Calculated properties

Formula; Symmetry; Case; Method; Remark; Result
ISe8Ta2; I422; geometry optimized at the r²SCAN level; HSE06 + Boltzmann transport with a constant relaxation time; "the same calculation in r2SCAN missed its lab check on Hall coefficients for a constant mean free path; without dispersion, so weakly bound layers or chains may lie too far apart; this method found a gap on its coarse mesh, which may be false; the mean Hall coefficient's sign depends on the scattering that is assumed; may not be converged; so anisotropic that a polycrystal's value can lie far from the mean; numerically unsure, as it hardly conducts in one direction"; "normal Hall coefficient at 295 K (low field along a, negative for n-type conduction) 19.7 ×10⁻¹⁰ m³/C; 295 K low-field ordinary Hall coefficient (B along c, electrons negative, holes positive) -175 ×10⁻¹⁰ m³/C; ordinary ⟨RH⟩ (295 K, B → 0, orientation average) -45.3 ×10⁻¹⁰ m³/C"
gas-phase formation of SiH3SiCl3 and HCl from SiCl4 and SiH4 by silylation; -; -; ωB97X-D3(BJ); -; "entropy of reaction at 298 K and 1 bar 23.3 J/(mol K); zero-point energy correction to the reaction enthalpy -2.7 kJ/mol"
w-AlN:Gd with Gd at 16.7% of cation sites; -; unstressed, one Al40Gd8N48 SQS, uniform polarity inversion across the flat-layer hexagonal state; DFT (LDA); -; switched charge density along c divided by two (Ps) 121.9 μC/cm2
amorphous phase of In-Ga-Zn-O with 4:2:3 cation stoichiometry; -; "Ga atom (bonded to 4 O; 3.92 Å from the defect) at an O vacancy holding two H (charge +2; as one H on metal and a hydroxyl; the missing O was bonded to 3 In and 1 Zn; nearest metals In at 2.0 Å, Zn at 2.1 Å, In at 2.3 Å, In at 2.7 Å and Ga at 3.1 Å)"; DFT-r2SCAN; "such values missed their lab check; a learned potential made the glass"; "⁷¹Ga QCC (C_Q) 19.7 MHz; EFG tensor asymmetry 0.88"
NH2/NH-terminated a-Si3N4 (4.3 NH2 nm⁻², 4.3 NH nm⁻²); -; "surface Si atom (bonded to 3 N, and to O of the adsorbate; 2.2 Å below the adsorbate-free surface's top heavy atom) beside reacted MeCHO (inserted into a surface Si-N bond), coverage 0.86 × 10¹⁴ cm⁻²"; HSE06 ΔSCF on r²SCAN+rVV10 geometries; "its lab check passed, but had no case like this; one small patch, and a learned potential made the glass; the surface is metastable, as it has a lower form; other products may be lower"; "Si 2p3/2 XPS binding energy referred to the vacuum level of the surface before adsorption and calibrated to a single measured peak 105.26 eV; Si 2p3/2 binding energy shift relative to the substrate peak 0.00 eV"
splitting of a free C2HCl3 molecule into neutral CHClCCl and Cl fragments; -; parent molecule: trichloroethylene; CCSD(T)//ωB97X-D3(BJ); not checked against measurements; BDE at 0 K 3.78 eV
the reaction cyclo[C(C(C)(CH3))CCC(CH)CHCH]* + O* → cyclo[C(C(C)(CH3))CCC(C)CHCH]* + OH* on Ru(0001); -; -; harmonic transition-state theory on optB88-vdW//rev-vdW-DF2; the same calculation in rev-vdW-DF2 missed its lab check on barriers; "log10 k_fwd (s⁻¹ per site, unit coverages) at 200 °C -4.0; log10 k_fwd (s⁻¹ per site, unit coverages) at 300 °C -0.9; log10 k_fwd (s⁻¹ per site, unit coverages) at 400 °C 1.3; log10 of the backward rate constant in site⁻¹ s⁻¹ at 300 °C and unit coverages 4.3"
gaseous TiBr3⁺; -; cation of: titanium tribromide; ωB97M-V//ωB97X-D3(BJ); -; 2S+1 (ground state) 1
aqueous-phase scission of the germanium–oxygen bond in GeCl(OH)2-OGeH3 (a molecular model for GeO2) by the F⁻ ion; -; extra explicit waters: 3, etchant: 1 M, mechanism: associative; PBE0-D3(BJ)/SMD//B3LYP-D4; this method missed its lab check; "Int3 adduct free energy vs. free reactants (25 °C) 28.8 kJ/mol; Gibbs free energy of the fourth transition state (Ge-O bond cleavage) relative to the separated reactants at 25 °C 38.4 kJ/mol; product-complex free energy at 25 °C, referenced to the free reactants -2.7 kJ/mol"
P adsorbed on the Al-terminated γ-TiAl(110) surface; -; -; rev-vdW-DF2; -; "adsorbate net charge from Bader charge analysis -1.71 e; adsorption-induced work function change at a coverage of one adsorbate per 1.37 nm² 0.08 eV; highest harmonic vibrational frequency of the adsorbate 315 cm^-1"
non-crystalline InGaZnO4; -; O atom (bonded to 1 Ga and 3 Zn at 1.84 to 2.27 Å), sample 7, generated by quenching, no defect introduced; HSE06 on r²SCAN geometries; "such values missed their lab check; a learned potential made the glass"; electric quadrupole coupling constant C_Q of the O-17 nucleus 2.28 MHz
Si(001)-(2×1) surface terminated with hydrogen except at the reaction site; -; "band of the Si-Si stretch of SiH2 bonded to Cl and Si (mixed with the motion of the slab's own bonds; one mode per cell) at the reacting site after the step SiH2Cl2(g) → SiH2Cl* + Cl* (at the two atoms of one dimer (bare Si and bare Si)), computational cell 2.4 nm² in area"; rev-vdW-DF2; "not checked against measurements; the product may have lower forms"; absolute IR intensity A per cell (E-field perpendicular to the surface) 1.3 km/mol
In-Zn-O in the amorphous phase (In:Zn at. ratio 5:1); -; "In atom (bonded to 4 O and 1 H; to 6 O without the defect; 1.90 Å from the defect) at interstitial H (charge -1; as H on metal; nearest metals Zn at 1.6 Å, In at 1.9 Å, In at 2.9 Å, Zn at 3.1 Å and In at 3.5 Å)"; DFT-r2SCAN; "such values missed their lab check, which had only other elements; a learned potential made the glass; usually not the lowest form at this charge"; "¹¹⁵In C_Q 354 MHz; EFG tensor asymmetry 0.55"
the reaction Rh(cyclo[CH2CHCHCHCHCH])(MeCp)* → Rh(MeCp)* + cyclo[CH2CHCHCHCHCH]* on Rh(111); -; -; harmonic transition-state theory on r²SCAN+rVV10//rev-vdW-DF2; "the same calculation in rev-vdW-DF2 missed its lab check on barriers; the barrier may be too low, as DFT didn't follow the whole path; the barrier may be far too high, as the path may not begin at the reactant's lowest pose; the slab's lower magnetic state isn't used"; "log10(kf/s⁻¹) at 200 °C 6.1; log10(kf/s⁻¹) at 300 °C 7.3; log10(kf/s⁻¹) at 400 °C 8.2; log10 of the backward rate constant in site⁻¹ s⁻¹ at 300 °C and unit coverages 3.2"
a Si dangling bond (backed by three C) with added NH2 near the interface of SiO2 on the polar faces of 4H-SiC; -; 0.8 Å into the 4H-SiC from interface 1, the Si face, (0001), of 4H-SiC against SiO2; DFT-r2SCAN; "one site in one model; the passivant also bonds to other atoms; this method missed its lab check"; "equilibrium N-H bond length, charge state 0 1.014 Å; harmonic N–H stretching wavenumber in charge state 0 3516 cm^-1; fundamental N-H stretch frequency (anharmonic), charge state 0 3372 cm^-1; N-D stretch frequency in the harmonic approximation, charge state 0 2569 cm^-1; N-D stretch frequency including anharmonicity, defect charge 0 2492 cm^-1"
reaction GeHF2⁺(g) → GeHF(g) + F⁺(g); -; -; ωB97M-V//ωB97X-D3(BJ); not checked against measurements; ΔE of dissociation at 0 K 12.23 eV
transition state of the gas-phase abstraction Pt(MeCp)(CH3)3 + H → Pt(MeCp)(CH2)(CH3)2 + H2; -; reaction path with spin multiplicity 2; ωB97X-D3(BJ); -; "C-H distance (breaking bond) 1.36 Å; MBO(C–H) for the breaking bond 0.49; H···H distance (forming bond) 0.95 Å; Mayer bond order for the newly forming hydrogen–hydrogen bond 0.46"
Si-terminated MnP-type RhSi(011) with an adlayer of CN (axes b < a < c); -; slab area 1.58 × 10⁻¹⁴ cm² per cell; rev-vdW-DF2; -; "Φ(θ = 10.1 nm⁻²) 8.72 eV; average net Bader charge on each adsorbate at 10.1 nm^-2 -0.67 e"
SiHN(C(CH3)(NCH(CH3)2))(CH(CH3)2)* → SiN(C(CH3)(NCH(CH3)2))(CH(CH3)2)* + H* on Si-terminated NiSi2(111); -; -; r²SCAN+rVV10//rev-vdW-DF2; not checked against measurements; reaction energy for separately adsorbed reactants and products -0.19 eV
hydroxylated m-ZrO2(-111) with 4.5 bridging OH/nm²; -; "reaction O-H* + Hf(NMe2)4 → O-Hf(NMe2)3* + HNMe2 (Hf(NMe2)4 = tetrakis(dimethylamido)hafnium) at a full inhibitor layer of aniline (bound by aniline + OH* → C6H6N* + H2O; 2.3 per nm²), 1.33 nm² of surface per supercell"; ωB97M-V//r²SCAN+rVV10; not checked against measurements; "reaction energy with the products still adsorbed, referenced to the separated reactants -1.79 eV; E(separated products) − E(separated reactants) -1.31 eV"
NbB2; P6/mmm; interstitial Co; DFT-r2SCAN; "not checked against measurements; the ideal crystal is unstable in this method; it pushes an atom of B off its site"; impurity formation energy of Co with μ_Co = E_bulk(Co) 4.59 eV
missing O atom near the interface of amorphous HfO2 with amorphous SiO2; -; 0.8 Å into the amorphous SiO2 from interface 1, total charge +2, reaction: H in the O vacancy + H on a nearby anion → the vacancy + H2; r²SCAN + harmonic transition-state theory; "one path at one site in one model; an end point may not be fully relaxed; may include a change elsewhere in the stack; more than one step, with one saddle converged; the products have a lower arrangement; only H's modes are counted; no tunnelling; not checked against measurements"; "reverse H/D kinetic isotope effect at 125 °C 1.2; reverse H/D kinetic isotope effect at 400 °C 1.4"
aqueous oxidation of the Si-H bond of Si(SiH3)3-H (a cluster model of silicon) by H2O2 with F⁻; -; nonconcerted oxidation, 3 additional explicit H₂O, 1 M preformed etchant complex; PBE0-D3(BJ)/SMD//B3LYP-D4; this method missed its lab check; "Gibbs free energy of activation ΔG‡ at 25 °C for the greatest climb from the reactants or any previously reached minimum 114.2 kJ/mol; log10 of the Eyring rate constant per bond (s⁻¹) at 25 °C and 1 M preassociated etchant -7.2"
HF/H3O⁺-mediated cleavage of the Sn–N bond in aqueous solution (oxidised tin nitride surface modelled as a Sn(OH)3-NHSn(OH)3 cluster); -; 3 more waters included explicitly, 1 mol dm⁻³ etchant with its components already associated, metal first takes up the new ligand; PBE0-D3(BJ)/SMD//B3LYP-D4; "this method missed its lab check; the metal has fewer neighbors than in many solids, so may react far more easily than its film; the metal may hold too few waters; ωB97M-V's barriers on metals are below measured ones; forms with a further bridge, which can be much lower, were left out"; "Gibbs free energy of activation ΔG‡ at 25 °C for the greatest climb from the reactants or any previously reached minimum 72.0 kJ/mol; log10 of the Eyring rate constant per bond (s⁻¹) at 25 °C and 1 M preassociated etchant 0.2"